1. Cu<sub>4</sub>Y<sub>3</sub>Si<sub>4</sub> (C2/m), Cu-site Zn (Zn<sub>Cu</sub>), 1 of 12 replaced: r2SCAN substitution energy 0.07 eV
2. AlIn<sub>5</sub>Sb<sub>6</sub> (P3m1), Sb-site As (As<sub>Sb</sub>) (site 4 of 6), 1 of 18 replaced: HSE06 (remark: doubtful: it includes the strain energy of another functional's geometry) substitution energy -0.07 eV
3. GaIn<sub>2</sub>Se<sub>3</sub> (C2/m), Ga-site Si (Si<sub>Ga</sub>), 1 of 6 replaced: optB88-vdW (remark: doubtful: it includes the strain energy of another functional's geometry) substitution energy 1.50 eV
4. IrNiCu2Al4 (Cmm2), Ag substituting for Ir, 1 in 4: PBEsol substitution energy 2.50 eV
5. BaSb<sub>3</sub> (C2/m), Sb-site Ge (Ge<sub>Sb</sub>) (3-fold site), 1 of 24 replaced: PBEsol substitution energy 0.25 eV
6. Ni<sub>4</sub>Pt<sub>2</sub>FeMn (C2/m), Fe-site Zn (Zn<sub>Fe</sub>), 1 of 4 replaced: r2SCAN substitution energy -0.47 eV
7. ScSrPO (Pmc2<sub>1</sub>), O-site N (N<sub>O</sub>), 1 of 8 replaced: optB88-vdW (remark: doubtful: it includes the strain energy of another functional's geometry) substitution energy 4.42 eV
8. Zn<sub>4</sub>S<sub>2</sub>SeTe (Pm), S-site Cl (Cl<sub>S</sub>) (site 1 of 2), (001) biaxial strain ε = -2.4% (a {10-10} plane of the underlying hexagonal structure), substituted fraction 1/8: PBEsol substitution energy 1.29 eV
9. CrCu<sub>2</sub>Se<sub>4</sub> (P-42m), Cr-site vanadium, 1 of 4 replaced: HSE06 (remark: doubtful: it includes the strain energy of another functional's geometry) substitution energy -2.24 eV
10. Zn<sub>2</sub>AgMg<sub>5</sub> (Fmmm), Zn-site Al (Al<sub>Zn</sub>), 1 of 8 replaced: r2SCAN+SOC (remark: doubtful: it includes the strain energy of another functional's geometry) substitution energy 0.54 eV
11. ZnPdBaSb<sub>2</sub> (Cmme), Sb-site Pb (Pb<sub>Sb</sub>) (4-fold site), 1 of 12 replaced: r2SCAN substitution energy 0.39 eV
12. SrTa4O11 (P6322), Bi substituting for Ta (site 1 of 2), 1 in 8: HSE06 substitution energy 8.30 eV